Calculated properties

[binary-encounter-Bethe (BEB) theory on G0W0 levels//ωB97X-D3(BJ)] gaseous BMe2(OAc), name: (acetato)dimethylborane (remark: not checked against measurements): k_iz (Maxwellian, T_e = 2 eV) = 1.9e-16 m³/s, k_iz (Maxwellian, T_e = 3 eV) = 2e-15 m³/s, k_iz (Maxwellian, T_e = 5 eV) = 1.6e-14 m³/s, k_iz (Maxwellian, T_e = 10 eV) = 9.6e-14 m³/s
[DFT (r2SCAN)] wurtzite gallium mononitride, interstitial beryllium (Be_i), charge state +2: mean Bader charge on 3 N atoms at 1.7 Å from the defect centre = -1.84 e, mean Bader charge on 3 Ga atoms at 2.3 Å from the defect centre = 1.58 e, mean Bader charge on 3 Ga atoms at 2.6 Å from the defect centre = 1.60 e, mean Bader charge on 3 N atoms at 3.0 Å from the defect centre = -1.61 e, mean Bader charge on 3 N atoms at 3.4 Å from the defect centre = -1.60 e, mean Bader charge on 2 Ga atoms at 3.8 Å from the defect centre = 1.62 e
[PBEsol on r²SCAN geometries] an extra Ag atom in amorphous Ni50Ta50, relaxed from the largest voids, mean over sites (remark: the same calculation in r2SCAN missed its lab check; a learned potential made the glass; single hops understate the barrier to diffusion): lowest barrier for a single hop = 1.91 eV
[r²SCAN+rVV10] β-Si3N4(0001) with 6.0 OH and 6.0 NH per nm², after adsorbing 2.7 HCl per nm², in-plane supercell area: 1.50 nm2 (remark: a rebuilt layer, which a real surface needn't reach; the starting surface has a lower form): change in the vacuum level from the unmodified surface, with potentials aligned deep in the slab = -0.89 eV
[HSE06-D3(BJ)//r²SCAN+rVV10] bare monoclinic HfO2(-111), reaction AlCl3 → AlCl2* + Cl* (dissociative adsorption), 1.31 nm² cell: calculated pre-reaction bandgap of the thin slab with surface states included = 5.62 eV, top of the slab's occupied states referenced to vacuum before the step = -7.55 eV, slab LUMO energy relative to vacuum before the reaction step = -1.94 eV, calculated energy gap of the thin slab including surface states with the products bound to the surface = 5.59 eV
[RPBE on r²SCAN geometries] Al1 Mo3 (#223), manganese-on-molybdenum substitution (MnMo), Δμ_i ≤ 0 and vacancy E_f ≥ 0 as the only bounds on the rich limits, no limits from other compounds (remark: not checked against measurements): heat of solution of bulk manganese at the Mo-rich limit = 0.56 eV, heat of solution of bulk manganese at the Al-rich limit = 0.25 eV
[transition-state theory with Eckart tunneling on r²SCAN-D4//ωB97X-D3(BJ)] the gas-phase ligand exchange Ti(CH3)2Cp2 + AlCl3 → Ti(CH3)2CpCl + AlCpCl2 (remark: not checked against measurements; a lower saddle may exist): log₁₀ of the rate coefficient in cm³ molecule⁻¹ s⁻¹ at 100 °C in the high-pressure limit = -17.3, log₁₀ of the rate coefficient in cm³ molecule⁻¹ s⁻¹ at 200 °C in the high-pressure limit = -16.8, log₁₀ of the rate coefficient in cm³ molecule⁻¹ s⁻¹ at 300 °C in the high-pressure limit = -16.5, log₁₀ of the rate coefficient in cm³ molecule⁻¹ s⁻¹ at 400 °C in the high-pressure limit = -16.2
[transition-state theory on RPBE with r²SCAN+rVV10's prefactor] a single W adatom on W(110) with Ir in a quarter of its top layer (remark: not checked against measurements; the added element's arrangement is assumed; the prefactor is assumed, and may be tenfold off): per-path rate constant for adatom exchange with a surface atom at 25 °C = 1e-15 s⁻¹, per-path rate constant for adatom exchange with a surface atom at 100 °C = 3.3e-10 s⁻¹, per-path rate constant for adatom exchange with a surface atom at 250 °C = 0.00063 s⁻¹, per-path rate constant for adatom exchange with a surface atom at 400 °C = 1.9 s⁻¹
[optB88-vdW//rev-vdW-DF2] RhCl(PF3)2* → Rh(PF3)2* + Cl* on Rh(211) precovered with 7.3 CO/nm², periodic surface cell of 1.78 square nanometres (remark: the same calculation in rev-vdW-DF2 missed its lab check on clean surfaces' barriers; the clean surface's value is doubtful): change in apparent activation energy relative to the clean surface, both measured from the gas phase = 1.01 eV
[rev-vdW-DF2] CH2NCCH adsorbed on Al/Cu-terminated θ-CuAl2(101) (remark: this method missed its lab check): chemisorption or physisorption energy (negative if bound) = -2.61 eV, formation energy (gas-phase references: CH4, NH3, H2) = 4.64 eV
[r²SCAN+rVV10] α-Al2O3(0001) (hydroxylated, bridging OH: 15.3 nm⁻²), band of the Si-O stretch of O bonded to two Al and Si (one mode per cell) at the reacting site after the step O-H* + O-SiMe2(NMe2)* → (O)2SiMe2* + HNMe2 (earlier: SiMe2(NMe2)2 binds at O-H and loses NMe2 as HNMe2), slab model with a cell area of 1.4 nm² (remark: the product may have lower forms): ⟨d⟩ of the stretching bonds = 1.648 Å, bond-parallel Cartesian force constant k_∥ between the two bonded atoms = 22.4 eV/Å², participation of the named motion in the band = 59 %
[PBE0-D3(BJ)/SMD//B3LYP-D4] aqueous-phase oxidation of GeH2(OH)-SeGeH3 (a model cluster for GeSe) with H2O2 at the Ge-Se bond, 1 M etchant, 3 extra explicit solvent waters, competing path to the lowest found, oxidation in multiple steps (remark: this method missed its lab check): ΔG‡ at 25 °C (maximum rise in G from the reactants or any prior minimum) = 116.8 kJ/mol
[DFT (r2SCAN)] Ge atom inserted into amorphous Ir45Ta55, starting positions at the largest voids, after relaxation, mean over sites (remark: not checked against measurements; a learned potential made the glass; some hops end in hardly any well): E_sol at the saddle point of the easiest hop, referenced to bulk Ge = 1.13 eV
[r²SCAN+rVV10] single W adatom on Cu(111) with Al in a quarter of its top layer (remark: this method missed its lab check on metal adatoms; functionals disagree on its spin; the added element's arrangement is assumed): adatom adsorption energy, E_ads = E(slab+atom) − E(slab) − E(atom) = -3.380 eV
[HSE06 on r²SCAN+rVV10 geometries] 2H-phase MoTe2 (P63/mmc) with 6.25% substitution of N for Te (dopant density 1.6×10²¹ cm⁻³), layered bulk crystal, periodic neutral dopants, pristine r2SCAN+rVV10 cell, no SOC (remark: not checked against measurements): calculated lowest in-gap IB mean energy, E − E_VBM = 0.80 eV, calculated E_min(IB) − E_VBM for the lowest in-gap impurity band = 0.49 eV, calculated E_IB,top − E_VBM for the lowest in-gap impurity band = 1.58 eV, filling fraction of the lowest-lying in-gap impurity band = 50 %, localization on N of the lowest impurity band in the gap = 3 %, projection onto N's neighbours of the lowest-lying in-gap impurity band = 65 %
[rev-vdW-DF2] formation of CH3CHI* and H* from CH3CH2I* on the Ir(111) slab with Cp preadsorbed at a surface density of 1.9 nm⁻², periodic surface cell of 1.61 square nanometres (remark: this method missed its lab check on clean surfaces' barriers; the layer has a lower arrangement that the search missed; further bonds break past the saddle): E_TS − E_IS, with the adsorbed reactant as initial state = 1.02 eV, reverse reaction barrier with respect to separately adsorbed products = 1.20 eV
[a collision-limit estimate on ωB97M-V//PBE0-D3(BJ)] gas-phase reaction Ge(Me-amd)2 → Ge(Me-amd) + Me-amd, Me-amd: N,N'-dimethylacetamidinato (remark: not checked against measurements): upper limit of log10 k∞ (k∞ in s⁻¹) at 400 °C = -2.7
[PBEsol on HSE06 geometries] zircon-type hafnium(IV) silicate, phosphorus–titanium complex (PSi–TiHf), charge 0, spin 1/2, about C2v symmetry, nucleus: Ti with 8 O at 2.08 to 2.63 Å, part of the defect and with the most spin (remark: transition-metal guests' couplings missed their lab check; the orbital term is left out, and may be large): dipolar hyperfine constant T for ⁴⁷Ti (A∥ = a_iso + 2T) = 17.5 MHz
[DFT (r2SCAN)] amorphous oxide with a metal composition of In:Ga:Zn = 3:1:1, O atom (bonded to 3 In and 1 Zn; 3.19 Å from the defect) at interstitial H (charge +1; as a hydroxyl; nearest metals Zn at 2.3 Å, In at 2.6 Å, In at 2.6 Å, In at 2.6 Å and In at 3.0 Å) (remark: such values missed their lab check; a learned potential made the glass; the structure isn't a minimum in HSE06; includes a lasting rearrangement of the glass): ¹⁷O quadrupole coupling constant (C_Q) = 2.40 MHz, quadrupolar asymmetry = 0.47
[rev-vdW-DF2] p(2×2)-O on Ru(0001) at a quarter monolayer in hcp hollows, band of the C-H stretch of CH3 bonded to N (the 4th highest in wavenumber of 4 such; one mode per cell) at the reacting site after the step Hf(NMe2)4 → Hf(NMe2)3* + NMe2*, slab model with a cell area of 1.0 nm² (remark: the product may have lower forms): ⟨d⟩ of the stretching bonds = 1.129 Å
[r²SCAN+rVV10] pyridine adsorbed on a free monolayer of MoSe2, molecularly adsorbed at 0.66 per nm² (remark: not checked against measurements): E_slab+ads − E_slab − E_ads,free = -0.47 eV
[HSE06-D3(BJ)//r²SCAN+rVV10] bare monoclinic ZrO2(-111), etch step *OH + *OH → *O + H2O(g) (H2O forming from OH and a neighbouring OH; once the site has reacted with 2 HF), 1.33 nm² cell (remark: not checked against measurements; a better way to the gas may need less): energy to desorb the gaseous product = 1.69 eV
[DFT (PBEsol)] α-cristobalite SiO2(101) with 2.4 OSiMe3 and 2.4 OH per nm², band of the Si-O stretch of O bonded to Hf and Si (mixed with the Hf-O stretch of O bonded to Hf and Si; one mode per cell) at the reacting site after the step O-H* + HfCl4 → O-HfCl3* + HCl, 1.6 nm² cell (remark: not checked against measurements; one of several forms of this termination; the product may have lower forms): IR intensity per cell with the field normal to the surface = 240 km/mol
[LC-ωPBE-D3(BJ)/SMD//B3LYP-D4 with no outer waters] aqueous conversion of [VO(C2H3O2)(H2O)4]⁺ (distorted octahedral, doublet, ligand bound by 1 carboxyl O) to [VO(C2H3O2)(H2O)3]⁺ (square pyramidal, doublet, ligand bound by 1 carboxyl O), balanced by liquid water; ligand, in any protonation state: acetate (remark: not checked against measurements): standard Gibbs energy change at 25 °C = 3.9 kJ/mol